Simulation summary

At the r2SCAN meta-GGA level, MgNiRuSn (F-43m) shows a PDOS(E<sub>F</sub>) of nickel 3d orbitals per eV per atom of Ni of 0.61, a PDOS(E<sub>F</sub>) of ruthenium 4d orbitals per eV per atom of Ru of 0.78, a PDOS(E<sub>F</sub>) of tin 5s orbitals per eV per atom of Sn of 0.020 and a PDOS(E<sub>F</sub>) of tin 5p orbitals per eV per atom of Sn of 0.27. At the r2SCAN meta-GGA level, HfZrMnIr (F-43m) shows a PDOS(E<sub>F</sub>) of hafnium 5d orbitals per eV per atom of Hf of 0.15, a PDOS(E<sub>F</sub>) of zirconium 4d orbitals per eV per atom of Zr of 0.16, a PDOS(E<sub>F</sub>) of manganese 3d orbitals per eV per atom of Mn of 0.19 and a PDOS(E<sub>F</sub>) of iridium 5d orbitals per eV per atom of Ir of 0.067. At the r2SCAN meta-GGA level, Sc<sub>3</sub>NiRu<sub>2</sub>Ga<sub>3</sub> (P-62m) shows a PDOS(E<sub>F</sub>) of scandium 3d orbitals per eV per atom of Sc of 0.67, a PDOS(E<sub>F</sub>) of nickel 3d orbitals per eV per atom of Ni of 0.47, a PDOS(E<sub>F</sub>) of ruthenium 4d orbitals per eV per atom of Ru of 0.69, a PDOS(E<sub>F</sub>) of gallium 4s orbitals per eV per atom of Ga of 0.043 and a PDOS(E<sub>F</sub>) of gallium 4p orbitals per eV per atom of Ga of 0.56. According to r2SCAN meta-GGA, Mg<sub>2</sub>Ir (Cmcm) has a PDOS(E<sub>F</sub>) of iridium 5d orbitals per eV per atom of Ir of 0.25. According to r2SCAN meta-GGA, Y3Mg3Ag2Al (P-62m) has a PDOS(E<sub>F</sub>) of yttrium 4d orbitals per eV per atom of Y of 1.08, a PDOS(E<sub>F</sub>) of silver 4d orbitals per eV per atom of Ag of 0.042 and a PDOS(E<sub>F</sub>) of aluminum 3p orbitals per eV per atom of Al of 0.74. At the r2SCAN meta-GGA level, TiNbWIr (F-43m) shows a PDOS(E<sub>F</sub>) of titanium 3d orbitals per eV per atom of Ti of 0.25, a PDOS(E<sub>F</sub>) of niobium 4d orbitals per eV per atom of Nb of 0.29, a PDOS(E<sub>F</sub>) of tungsten 5d orbitals per eV per atom of W of 0.22 and a PDOS(E<sub>F</sub>) of iridium 5d orbitals per eV per atom of Ir of 0.22. At the r2SCAN meta-GGA level, NiZrS<sub>2</sub> (Pnma) shows a PDOS(E<sub>F</sub>) of nickel 3d orbitals per eV per atom of Ni of 0.026, a PDOS(E<sub>F</sub>) of zirconium 4d orbitals per eV per atom of Zr of 0.031 and a PDOS(E<sub>F</sub>) of sulfur 3p orbitals per eV per atom of S of 0.006. According to r2SCAN meta-GGA, Sr<sub>2</sub>Cu<sub>2</sub>ZnAl (Ibam) has a PDOS(E<sub>F</sub>) of strontium 4d orbitals per eV per atom of Sr of 0.88, a PDOS(E<sub>F</sub>) of copper 3d orbitals per eV per atom of Cu of 0.11, a PDOS(E<sub>F</sub>) of zinc 3d orbitals per eV per atom of Zn of 0.011 and a PDOS(E<sub>F</sub>) of aluminum 3p orbitals per eV per atom of Al of 0.89. At the r2SCAN+rVV10 level, AuInTe (P3m1) shows a PDOS(E<sub>F</sub>) of gold 5d orbitals per eV per atom of Au of 0.098, a PDOS(E<sub>F</sub>) of indium 5s orbitals per eV per atom of In of 0.13, a PDOS(E<sub>F</sub>) of indium 5p orbitals per eV per atom of In of 0.18, a PDOS(E<sub>F</sub>) of tellurium 5s orbitals per eV per atom of Te of 0.021 and a PDOS(E<sub>F</sub>) of tellurium 5p orbitals per eV per atom of Te of 0.54. According to r2SCAN meta-GGA, Pt<sub>8</sub>Al<sub>21</sub> (I4<sub>1</sub>/a) has a PDOS(E<sub>F</sub>) of platinum 5d orbitals per eV per atom of Pt of 0.11 and a PDOS(E<sub>F</sub>) of aluminum 3p orbitals per eV per atom of Al of 0.16. According to r2SCAN meta-GGA, Rh<sub>2</sub>In<sub>3</sub> (P-3m1) has a PDOS(E<sub>F</sub>) of rhodium 4d orbitals per eV per atom of Rh of 0.78, a PDOS(E<sub>F</sub>) of indium 5s orbitals per eV per atom of In of 0.060 and a PDOS(E<sub>F</sub>) of indium 5p orbitals per eV per atom of In of 0.43. At the r2SCAN meta-GGA level, LaRh<sub>2</sub>Al<sub>3</sub> (Cmcm) shows a PDOS(E<sub>F</sub>) of lanthanum 5d orbitals per eV per atom of La of 0.74, a PDOS(E<sub>F</sub>) of lanthanum 4f orbitals per eV per atom of La of 0.078, a PDOS(E<sub>F</sub>) of rhodium 4d orbitals per eV per atom of Rh of 0.36 and a PDOS(E<sub>F</sub>) of aluminum 3p orbitals per eV per atom of Al of 0.31. According to r2SCAN meta-GGA, ThCoGa (P-62m) has a PDOS(E<sub>F</sub>) of thorium 6d orbitals per eV per atom of Th of 0.53, a PDOS(E<sub>F</sub>) of thorium 5f orbitals per eV per atom of Th of 0.24, a PDOS(E<sub>F</sub>) of cobalt 3d orbitals per eV per atom of Co of 0.65, a PDOS(E<sub>F</sub>) of gallium 4s orbitals per eV per atom of Ga of 0.036 and a PDOS(E<sub>F</sub>) of gallium 4p orbitals per eV per atom of Ga of 0.38. At the r2SCAN meta-GGA level, Ag8Zn4Ga (C2/m) shows a PDOS(E<sub>F</sub>) of silver 4d orbitals per eV per atom of Ag of 0.041, a PDOS(E<sub>F</sub>) of zinc 3d orbitals per eV per atom of Zn of 0.005, a PDOS(E<sub>F</sub>) of gallium 4s orbitals per eV per atom of Ga of 0.082 and a PDOS(E<sub>F</sub>) of gallium 4p orbitals per eV per atom of Ga of 0.55. According to r2SCAN meta-GGA, Zr<sub>4</sub>AuZn<sub>3</sub> (Pmm2) has a PDOS(E<sub>F</sub>) of zirconium 4d orbitals per eV per atom of Zr of 1.26, a PDOS(E<sub>F</sub>) of gold 5d orbitals per eV per atom of Au of 0.14 and a PDOS(E<sub>F</sub>) of zinc 3d orbitals per eV per atom of Zn of 0.023. At the r2SCAN meta-GGA level, MgZn (Pnma) shows a PDOS(E<sub>F</sub>) of zinc 3d orbitals per eV per atom of Zn of 0.004. At the r2SCAN meta-GGA level, Zr<sub>4</sub>SbAs<sub>2</sub>P (P-6m2) shows a PDOS(E<sub>F</sub>) of zirconium 4d orbitals per eV per atom of Zr of 0.49, a PDOS(E<sub>F</sub>) of antimony 5s orbitals per eV per atom of Sb of 0.009, a PDOS(E<sub>F</sub>) of antimony 5p orbitals per eV per atom of Sb of 0.063, a PDOS(E<sub>F</sub>) of arsenic 4s orbitals per eV per atom of As of 0.001, a PDOS(E<sub>F</sub>) of arsenic 4p orbitals per eV per atom of As of 0.038 and a PDOS(E<sub>F</sub>) of phosphorus 3p orbitals per eV per atom of P of 0.043. According to r2SCAN meta-GGA, HfTi<sub>2</sub>Zn<sub>3</sub> (P-3m1) has a PDOS(E<sub>F</sub>) of hafnium 5d orbitals per eV per atom of Hf of 0.27, a PDOS(E<sub>F</sub>) of titanium 3d orbitals per eV per atom of Ti of 0.48 and a PDOS(E<sub>F</sub>) of zinc 3d orbitals per eV per atom of Zn of 0.006. At the r2SCAN meta-GGA level, Ti<sub>4</sub>C<sub>2</sub>SeS (P-6m2) shows a PDOS(E<sub>F</sub>) of titanium 3d orbitals per eV per atom of Ti of 0.46, a PDOS(E<sub>F</sub>) of carbon 2p orbitals per eV per atom of C of 0.023, a PDOS(E<sub>F</sub>) of selenium 4p orbitals per eV per atom of Se of 0.032 and a PDOS(E<sub>F</sub>) of sulfur 3p orbitals per eV per atom of S of 0.024. At the r2SCAN+rVV10 level, Nb2VSe2S4 (P3m1) shows a PDOS(E<sub>F</sub>) of niobium 4d orbitals per eV per atom of Nb of 1.03, a PDOS(E<sub>F</sub>) of vanadium 3d orbitals per eV per atom of V of 0.064, a PDOS(E<sub>F</sub>) of selenium 4p orbitals per eV per atom of Se of 0.021 and a PDOS(E<sub>F</sub>) of sulfur 3p orbitals per eV per atom of S of 0.13. According to r2SCAN meta-GGA, SrScMg<sub>2</sub>In<sub>4</sub> (R-3m) has a PDOS(E<sub>F</sub>) of strontium 4d orbitals per eV per atom of Sr of 0.43, a PDOS(E<sub>F</sub>) of scandium 3d orbitals per eV per atom of Sc of 0.98, a PDOS(E<sub>F</sub>) of indium 5s orbitals per eV per atom of In of 0.045 and a PDOS(E<sub>F</sub>) of indium 5p orbitals per eV per atom of In of 0.38. According to r2SCAN meta-GGA, SrPd<sub>2</sub>In (R-3m) has a PDOS(E<sub>F</sub>) of strontium 4d orbitals per eV per atom of Sr of 0.37, a PDOS(E<sub>F</sub>) of palladium 4d orbitals per eV per atom of Pd of 0.20, a PDOS(E<sub>F</sub>) of indium 5s orbitals per eV per atom of In of 0.058 and a PDOS(E<sub>F</sub>) of indium 5p orbitals per eV per atom of In of 0.64. According to r2SCAN meta-GGA, Ti<sub>2</sub>In (I4/mmm) has a PDOS(E<sub>F</sub>) of titanium 3d orbitals per eV per atom of Ti of 0.80, a PDOS(E<sub>F</sub>) of indium 5s orbitals per eV per atom of In of 0.006 and a PDOS(E<sub>F</sub>) of indium 5p orbitals per eV per atom of In of 0.22. At the r2SCAN+rVV10 level, Sr<sub>3</sub>BiS<sub>4</sub> (I4/mmm) shows a PDOS(E<sub>F</sub>) of strontium 4d orbitals per eV per atom of Sr of 0.005, a PDOS(E<sub>F</sub>) of bismuth 6s orbitals per eV per atom of Bi of 0.009, a PDOS(E<sub>F</sub>) of bismuth 6p orbitals per eV per atom of Bi of 0.65 and a PDOS(E<sub>F</sub>) of sulfur 3p orbitals per eV per atom of S of 0.045.